Computed values

| crystal | space group | system | method | distance from the Re atom to its nearest neighbour, F (charge +1) [Å] | displacement of the Re atom from the lattice site (charge +1) [Å] | distance from the Re atom to its nearest neighbour, F (charge 0) [Å] | displacement of the Re atom from the lattice site (charge 0) [Å] | distance from the Re atom to its nearest neighbour, F (charge -1) [Å] | displacement of the Re atom from the lattice site (charge -1) [Å] |
|---|---|---|---|---|---|---|---|---|---|
| CaF2 | Fm-3m | Re on Ca's site | HSE06 | 2.15 | 0.00 | 1.98 | 1.07 | 2.04 | 1.20 |